Calculated properties

Formula & System & Functional & Remark & Relaxation energy (charge +3, from the geometry of charge +2) [eV] & Huang Rhys factor (charge +3, from the geometry of charge +2) & Effective phonon energy (charge +3, along the +3/+2 configuration coordinate) [meV] & Relaxation energy (charge +2, from the geometry of charge +3) [eV] & Huang Rhys factor (charge +2, from the geometry of charge +3) & Effective phonon energy (charge +2, along the +3/+2 configuration coordinate) [meV] \\
\hline
m-HfO2 & Ru interstitial defect (Ru_i), spin-polarized, total moment 1 μB at charge state +3 and 2 μB at charge state +2 & DD-r²SCAN & a lower electronic state was found; the spin is unsure; such values missed their lab check & 1.32 & 37 & 31 & 2.27 & 56 & 38 \\